First-principles data

Measurements on unstrained FeSe (NiAs type (B8), P63/mmc) find a = 3.63, c = 5.92 Å. Measurements on unstrained FeSe (hexagonal, P63/mmc) find a density of 6.7 g/cm³ (298 K). hexagonal FeSe (space group P6₃/mmc) (biaxial ε_∥ = -1.5%, (0001) plane) was studied in DFT-PBE, where its lattice parameter a equals 3.770 Å, its length of lattice vector c equals 5.071 Å, its calculated density equals 7.175 g/cm³, its mean nearest-neighbor separation equals 2.519 Å, its shortest Fe–X distance (X in the first shell) equals 2.519 Å and its first-shell Fe bond distance (max.) equals 2.535 Å.
Within DFT-PBEsol, TaSiC₂ (space group P3m1) is found to have a volume of 12.1 Å3/atom.
Within HSEsol, LiCu₃Al₄O₈ (lithium copper aluminum oxide) (space group C2) is found to have a theoretical direct gap E_g,dir of 3.051 eV.
LaScSi2O7 (space group C2) was studied in hybrid DFT (HSE06), where its theoretical direct gap E_g,dir equals 6.763 eV.